Computed values

crystal	space group	method	result
Ga7 Ni2 Sc3	Cmmm	r2SCAN	3d orbital population per Sc atom (occupied states) 1.8; barycentre of the filled part of the Sc 3d band referenced to the Fermi energy -1.86 eV; 3d orbital population per Ni atom (occupied states) 8.9; barycentre of the filled part of the Ni 3d band referenced to the Fermi energy -2.26 eV; 4s orbital population per Ga atom (occupied states) 1.1; barycentre of the filled part of the Ga 4s band referenced to the Fermi energy -6.66 eV
Ag2 Cu1 Ge1 S4	I-4	r2SCAN	4p orbital population per Ge atom (occupied states) 2.2; 3p orbital population per S atom (occupied states) 4.7; barycentre of the filled part of the S 3p band referenced to the Fermi energy -3.34 eV
O8 P2 Rb1 V1	P2_1/c	r2SCAN	2p orbital population per O atom (occupied states) 4.9; centroid of the occupied O 2p PDOS (E_VBM = 0) -2.81 eV
AgPtIrO6	P-31c	r2SCAN	4d orbital population per Ag atom (occupied states) 9.5; barycentre of the filled part of the Ag 4d band referenced to the Fermi energy -2.78 eV; 5d orbital population per Pt atom (occupied states) 7.5; barycentre of the filled part of the Pt 5d band referenced to the Fermi energy -4.49 eV; 5d orbital population per Ir atom (occupied states) 6.2; barycentre of the filled part of the Ir 5d band referenced to the Fermi energy -4.89 eV
C17H18N4S	P-1	r2SCAN+rVV10	3p orbital population per S atom (occupied states) 4.4; centroid of the occupied S 3p PDOS (E_VBM = 0) -1.30 eV
Al1 Sb4 Sn1 Zr10	I422	r2SCAN	4d orbital population per Zr atom (occupied states) 3.2; barycentre of the filled part of the Zr 4d band referenced to the Fermi energy -1.77 eV; 3p orbital population per Al atom (occupied states) 2.3; barycentre of the filled part of the Al 3p band referenced to the Fermi energy -2.59 eV; 5s orbital population per Sn atom (occupied states) 1.2; barycentre of the filled part of the Sn 5s band referenced to the Fermi energy -8.43 eV
ScZrIrPt	F-43m	r2SCAN	3d orbital population per Sc atom (occupied states) 1.8; barycentre of the filled part of the Sc 3d band referenced to the Fermi energy -3.18 eV; 4d orbital population per Zr atom (occupied states) 3.0; barycentre of the filled part of the Zr 4d band referenced to the Fermi energy -3.37 eV; 5d orbital population per Ir atom (occupied states) 8.1; barycentre of the filled part of the Ir 5d band referenced to the Fermi energy -3.17 eV
Fe1 Ga4 Rh5	P4/mmm	r2SCAN	4p orbital population per Ga atom (occupied states) 2.1; barycentre of the filled part of the Ga 4p band referenced to the Fermi energy -4.88 eV
Mn1 Nb2 Si3	P6_3/mmc	r2SCAN	4d orbital population per Nb atom (occupied states) 4.4; barycentre of the filled part of the Nb 4d band referenced to the Fermi energy -2.76 eV; 3d orbital population per Mn atom (occupied states) 6.1; barycentre of the filled part of the Mn 3d band referenced to the Fermi energy -2.03 eV; 3p orbital population per Si atom (occupied states) 2.8; barycentre of the filled part of the Si 3p band referenced to the Fermi energy -5.15 eV
Cu2 La1 Zn9	I4_1/amd	r2SCAN	5d orbital population per La atom (occupied states) 3.2; barycentre of the filled part of the La 5d band referenced to the Fermi energy -2.20 eV; 4f orbital population per La atom (occupied states) 0.2; barycentre of the filled part of the La 4f band referenced to the Fermi energy -1.55 eV; 3d orbital population per Cu atom (occupied states) 9.8; barycentre of the filled part of the Cu 3d band referenced to the Fermi energy -3.30 eV
Ba4Ru3PoO12	C2/m	r2SCAN	2p orbital population per O atom (occupied states) 5.0; centroid of the occupied O 2p PDOS (E_VBM = 0) -3.79 eV
In1 Ru6 Ta5	P2/m	r2SCAN	5d orbital population per Ta atom (occupied states) 3.7; barycentre of the filled part of the Ta 5d band referenced to the Fermi energy -3.54 eV; 4d orbital population per Ru atom (occupied states) 7.3; barycentre of the filled part of the Ru 4d band referenced to the Fermi energy -3.29 eV; 5s orbital population per In atom (occupied states) 1.0; barycentre of the filled part of the In 5s band referenced to the Fermi energy -7.40 eV